* rutile GeO₂ [P4₂/mnm, #136], Ag_Ge center, charge -1, spin 1, about D2h symmetry, nucleus: Ge with 6 O at 1.82 to 1.93 Å, 2.91 Å from the atom with the most spin, mean of 2 alike: PBEsol on HSE06 geometries quadrupole coupling eQVzz/h of ⁷³Ge -27.0 MHz, net spin on the atom (in its Voronoi cell) 0.000 electrons